Computed values

Within DFT (PBEsol), cubic Sn₃Ru₈Ti₄Ge [Pm3̄m, #221] is found to have a mixing enthalpy with respect to Fm3̄m TiRu₂Ge and Fm3̄m TiRu₂Sn of 9.590 meV/atom.